Computed values

According to ωB97X-D3(BJ), gaseous IrO2F⁺ (doublet, cation of: fluorodioxoiridium) has a harm. freq. (mode 1/6, ascending) of 124 1/cm, a harm. freq. (mode 2/6, ascending) of 173 1/cm, a harm. freq. (mode 3/6, ascending) of 291 1/cm, a harm. freq. (mode 4/6, ascending) of 765 1/cm, a harm. freq. (mode 5/6, ascending) of 887 1/cm and a harm. freq. (mode 6/6, ascending) of 1132 1/cm.
At the r²SCAN+rVV10 level, monoclinic (P21/c) ZrO2 with Mg on 3.12% of the cation sites and compensating vacancies on 1.56% of the O sites (clamped to the polar phase's (001) plane at -2% biaxial strain, in its own lowest orientation, one quasi-random Zr31MgO63 cell) shows an effective coordination number of magnesium of 5.7, a mean Mg bond length of 2.092 Å, an effective coordination number of zirconium of 6.6, a mean Zr bond length of 2.119 Å, an effective coordination number of oxygen of 3.4 and a mean O bond length of 2.119 Å.